Q: What does HSE06 give for a Bi-on-Pt substitution in moncheite (PtTe2) (1 in 9) (remark: doubtful)?
A: The D(E) averaged from about 0.4 eV below to about 0.4 eV above E_F is 0.304 states/eV per atom.

Task: estimate the PBEsol result for an Ir-on-Zr substitution in BaZrO3 (space group I4/mcm, tetragonal) (1 in 6).
Answer: ΔE_sub 8.27 eV